Calculated properties

Sc2Cu2Zn3 [C2/m, monoclinic], (100)-oriented surface, 8.3 Å film by GGA-PBEsol => specific surface energy 1.5 J m-2
MgHg2Zn2Te5 [R3m, rhombohedral], (11-20)-oriented surface, 8.9 Å film by PET-OMAD-S (machine-learned potential) => specific surface energy 0.2 J m-2
HfNiGe [P63mc, hexagonal], (10-10)-oriented surface, 3.5 Å film by GGA-PBEsol => specific surface energy 2.3 J m-2
VAu3 [P63/mmc, hexagonal], (0001)-oriented surface, 4.6 Å film by CHGNet 0.3.0 (machine-learned potential) (remark: not the ground state) => specific surface energy 0.3 J m-2
La5CS4 [I4/m, tetragonal], (110)-oriented surface, 19.3 Å film by r2SCAN meta-GGA => specific surface energy 0.8 J m-2
TaCo [P63/mmc], (10-10) surface, 12.9 Å film by GGA-PBEsol => specific surface energy 3.2 J m-2
CdSn4Se5 [I4/m, tetragonal], (100)-oriented surface, 4.7 Å film by HSE06 hybrid DFT (remark: doubtful: it includes the strain energy of another functional's geometry) => specific surface energy 0.3 J m-2
Fr2HgF2Cl2 [I4/mmm], (100) surface, 9.9 Å film by PET-MAD-S 1.6 (machine-learned potential) => specific surface energy 0.2 J m-2
anatase (TiO2), (101)-oriented surface, 14.0 Å film by SevenNet-l3i5+D3(BJ) (machine-learned potential) => specific surface energy 0.8 J m-2; vs observed: TiO2 (anatase, I41/amd): mean surface energy = 0.7 J/m²
Y2Ni2Ga [Immm, orthorhombic], (010)-oriented surface, 13.2 Å film by DFT-LDA (remark: doubtful: it includes the strain energy of another functional's geometry) => specific surface energy 1.6 J m-2
Ni3Te2Se4 [C2/m], (010) surface, 7.3 Å film by HSE03 (remark: doubtful: it includes the strain energy of another functional's geometry) => specific surface energy 0.5 J m-2
YAu [Cmcm, orthorhombic], (100)-oriented surface, 9.2 Å film by r2SCAN+SOC => specific surface energy 1.2 J m-2